First-principles data

At the r²SCAN level, Ti substituting for Al (site 1 of 5) in Al5P3As2 in R3m (1 in 15) shows a net magnetic moment of the simulation cell (spin only) of 1 μ_B and a largest on-site spin moment of 0.815 μ_B. At the r²SCAN level, gamma-Y2Si2O7 shows a minimum atomic pair distance r_min of 1.624 angstrom. At the r²SCAN level, the RuB2(100) surface in #59 (5.7 Å thick film) shows a vacuum work function of 5.07 eV. At the PBE+D3(BJ) level, the point defect Cd_{In} (site 2 of 2) in ordered In0.25Ga0.75Se in #156 (1 in every 6 substituted) shows a lattice parameter a of 3.845 angstrom, a length of lattice vector c of 31.69 angstrom, a mean distance between the dopant and its 4 nearest neighbours of 2.607 angstrom and a change in average atomic volume of -1.011 %. According to HSE06@PBE, a sheet of WSSe in R3m (3 layers) (remark: doubtful) has an electron affinity (EA) of 2.97 eV. According to LDA (VWN), the LaAu2(10-11) surface in #191 (10.8 Å thick film) (remark: doubtful: it includes the strain energy of another functional's geometry) has a surface formation energy of 0.92 J/m². At the PBE level, the ordered FeSe0.5Te0.5(11-20) surface in #187 (5.8 Å thick film) shows a vacuum work function of 4.28 eV. According to HSE06@PBE, body-centered tetragonal ZnO has a theoretical lowest direct bandgap of 2.572 eV. In the lab, ZnO (P63mc) shows a band gap of 3.2 eV (bulk). According to PBEsol, Ga5NP3As in #44 has a ΔEf of -0.29 eV/atom. At the PBEsol level, AgLiH4N2 in #43 shows a CBM effective mass of 0.75 m₀. At the PBE level, LuSi2TaO8 in #119 shows an atomic volume of 11.0 Å³/atom. At the LAK level, the point defect Sn_{Sb} (site 2 of 4) in Ga3Al3As2Sb4 in #1 (1 in every 8 substituted) (remark: doubtful: it includes the strain energy of another functional's geometry) shows a substitution energy of 1.18 eV. According to r²SCAN, the B2 MnPd(110) surface (13.0 Å thick film) (remark: not the ground state) has a vacuum work function of 4.48 eV. At the PBEsol level, the hcp Tl(0001) surface (5.6 Å thick film) (remark: doubtful: it includes the strain energy of another functional's geometry) shows a surface formation energy of 0.47 J/m². When Tl (phase not stated) is measured, the mean surface energy is 0.562 J/m² (525 to 559 K). At the PBEsol level, the CsCl-type RhIn(110) surface (9.0 Å thick film) shows an electronic DOS in a window of about ±0.2 eV centered on the Fermi energy of 0.503 states/eV per atom. According to PET-OMat-S+D3(BJ) (machine-learned potential), ordered AlTe0.5Se0.5 in #187 has an atomic volume of 27.5 Å³/atom. According to HSE06@PBE, the rock-salt SrS(001) surface in #225 (9.0 Å thick film) has a theoretical lowest direct bandgap of 3.607 eV. Measurements on bulk SrS (NaCl structure, Fm-3m) find a smallest direct gap of 4.83 eV (2 K, at X). At the r²SCAN level, a slab model of the (010) surface of CrMnAs2 (around 12 Å in thickness, indices relative to the ordered structure's axes, outermost Cr exchanged for Mo) (remark: doubtful) shows a vacuum work function of 3.65 eV. At the PBEsol level, the Ti2NbN3(10-10) surface in #164 (7.8 Å thick film) shows an electronic DOS in a window of about ±0.2 eV centered on the Fermi energy of 0.532 states/eV per atom. According to LDA, Ge2PbC3 in #156 has an electronic DOS in a window of about ±0.2 eV centered on the Fermi energy of 0.183 states/eV per atom. According to PBEsol, TiSi in #65 (at a (010) biaxial strain of +0.8%) has a lattice parameter a of 3.660 angstrom, a b of 4.073 angstrom and a length of lattice vector c of 3.816 angstrom. According to PBE+D3(BJ), a slab model of the (110) surface of InAs (around 9 angstroms thick, outermost arsenic swapped out for antimony) has an E_vac − E_VBM of 4.39 eV. According to MACE-MPA-0 (machine-learned potential), Ba2SrSi6 in #12 has a GH of 30.24 GPa, a Young's modulus (Voigt–Reuss–Hill average) of 76.67 GPa, a Poisson's ratio (Voigt–Reuss–Hill average) of 0.268, a longitudinal wave velocity of the polycrystalline aggregate of 4.918 km/s, a transverse elastic wave velocity in the polycrystal of 2.770 km/s and a ΘD (elastic) of 314.4 K. According to PBEsol, the CaAgZn(001) surface in #12 (5.3 Å thick film) has an average distance from each atom to its closest neighbor of 2.694 angstrom, a slab thickness between the outermost nuclei of 3.223 angstrom and a minimum atomic pair distance r_min of 2.521 angstrom.